| Crystal | System | Method | Remark | Result |
|---|---|---|---|---|
| gas-phase dissociation Si(O)MeF → SiOF + CH3 | - | CCSD(T)//ωB97X-D3(BJ) | not checked against measurements | D_0 3.77 eV |
| α-AlF3 | zinc-for-aluminum substitution (ZnAl) | HSE06 hybrid DFT | a lower state may be missing; the host's gap may be too narrow; not checked against measurements | (0/+1) CTL above the VBM 0.45 eV; (0/+1) CTL below the CBM 10.08 eV; (−1/0) CTL above the VBM 1.81 eV; (−1/0) CTL below the CBM 8.72 eV |
| HfCl4 + SiH2Cl2 → HfHCl3 + SiHCl3 (gas-phase ligand exchange) | - | ωB97X-D3(BJ) | - | S(products) − S(reactants) at 298 K and 1 bar 8.8 J/(mol K); vibrational zero-point term in Δ_rH -3.5 kJ/mol |
| a-HfO2 slab with 6.7 surface OH per nm² | reaction O-H* + MoCl5 → O-MoCl4* + HCl at a full inhibitor layer of butanethiol (bound by BuSH + OH* → C4H9S* + H2O; 3.3 per nm²), 1.19 nm² cell | r2SCAN+rVV10 | not checked against measurements; from a constrained structure, not a true saddle; one patch of a glass that a learned potential made; the products lie above the transition state | E_TS relative to the separated reactants 0.04 eV; shift of the transition-state energy by the inhibitor, inhibited less uninhibited surface, each at its best site 1.98 eV |
| bare W(110) surface | (cyclopentadienyl)tris(dimethylamido)hafnium adsorbed on a full inhibitor layer of acetylacetone (enol) (bound by Hacac → C5H7O2* + ½ H2; 2.7 per nm²), less one molecule per cell,, 1.48 nm² cell, gas at 10 Pa | transition-state theory on rev-vdW-DF2//r2SCAN+rVV10 | not checked against measurements; with estimated vibrations | log10 of the equilibrium fractional coverage of the molecular (non-dissociated) precursor state at 250 °C, ignoring its reactions -1.4 |
| amorphous In-Ga-Zn oxide (In:Ga:Zn = 2:1:1) | O atom (bonded to 3 In at 2.04 to 2.09 Å), defect-free, quenched sample 3 | r2SCAN with semicore states | such values missed their lab check; a learned potential made the glass | ¹⁷O quadrupole coupling C_Q (eQV_zz/h) 6.00 MHz |
| antiparallel bilayer of HfSe2 on GaSe sliding from AbbA BaC to AbbA CbA stacking | sites lettered from the bottom, anions in capitals, strained to a common lattice | r2SCAN+rVV10 | not checked against measurements; the shear stress is rough | peak interlayer shear stress (out of AbbA CbA stacking) 352 MPa |
| silicon-rich hydrogenated amorphous silicon nitride (SiN:H) with 13% H (modelled as Si52N56H16) | reaction Si-N + HF → Si-F + H-N of one molecule with one Si-N bond, lowest found in a search over such bonds | r2SCAN on r2SCAN+rVV10 geometries | barely checked against measurements; the glass is a bond-switching model; probably about 0.2 eV too low, to judge by coupled cluster on molecules; the molecule may have easier ways to react; the attacked bond doesn't fully break | barrier height ΔE‡ relative to the infinitely separated molecule and glass -0.19 eV |